formula & space group & system & functional & remark & surface energy [J m-2] \\
\hline
Mg$_2$SiTe$_4$(102) & No. 82 & - & r2SCAN & - & 0.38 \\
BeCd2ZnAs8 & C222 & (100) surface & r²SCAN+rVV10 & may be polar & 0.79 \\
AgTe(311) & No. 225 & - & r²SCAN+rVV10 & - & 0.48 \\
NaCa$_2$SbO(100) & No. 123 & - & r²SCAN+rVV10 & may be polar & 1.08 \\
DyLuIrAu(331) & No. 216 & - & r2SCAN & - & 1.25 \\
YMgAu4 & F-43m & (211) surface & r2SCAN & - & 0.91 \\
YZrO$_3$(011) & No. 5 & - & r2SCAN & may be polar & 0.98 \\
Ga$_5$Al$_7$O$_{17}$(010) & No. 8 & - & r2SCAN & - & 1.64 \\
TiGe$_2$O$_6$(310) & No. 58 & - & r2SCAN & - & 0.98 \\
IrSiP & Pmn21 & (010) surface & r2SCAN & - & 1.43 \\
Li$_2$ZnNi$_2$TiO$_6$(10-1) & No. 12 & - & r2SCAN & - & 0.94 \\
NaNbO$_2$(0001) & No. 194 & - & r2SCAN & - & 1.16 \\
LiInP(01-11) & No. 164 & - & r2SCAN & - & 0.50 \\
MgTa$_3$N$_4$(01-12) & No. 164 & - & r2SCAN & - & 1.78 \\
hexagonal yttrium indate(10-10) & No. 185 & - & r2SCAN & - & 1.23 \\
disilicon trioxide(01-15) & No. 167 & - & r2SCAN & may be polar & 1.37 \\
MgScCrS$_4$(001) & No. 74 & - & r2SCAN & - & 0.66 \\
IrBe2Al & Fm-3m & (331) surface & PBEsol & - & 1.64 \\
BeTa2SiO8 & I-4m2 & (310) surface & r2SCAN & - & 1.39 \\
samarium orthoniobate(010) & No. 15 & - & r2SCAN & - & 0.82 \\
Pt$_2$GeP$_2$S(010) & No. 7 & - & r2SCAN & - & 1.16 \\
Ti$_3$Sb(211) & No. 223 & - & r2SCAN & - & 1.56 \\
Be$_3$TeS$_2$(010) & No. 36 & - & r²SCAN+rVV10 & - & 0.63 \\
LaAl$_3$Sn$_2$O$_8$(211) & No. 224 & - & r2SCAN & - & 1.03 \\
Rb$_2$Au$_3$(001) & No. 71 & - & r2SCAN & - & 0.22 \\
trifluorophosphine(010) & No. 62 & same facet, different termination & r²SCAN+rVV10 & - & 0.09 \\
LiCu$_2$Si$_3$P$_3$S$_3$(0001) & No. 144 & - & r²SCAN+rVV10 & may be polar & 0.75 \\
TmNb$_3$O$_6$(11-20) & No. 182 & - & r2SCAN & - & 1.88 \\
OsPtAl2 & P4/mmm & (101) surface & r2SCAN & - & 2.41 \\
Li$_8$Sb(01-12) & No. 164 & - & r2SCAN & - & 0.53 \\
Ca3YO4 & C2/m & (31-1) surface & r2SCAN & - & 0.67 \\
monoclinic sodium metathioantimonite(110) & - & - & r2SCAN & - & 0.23 \\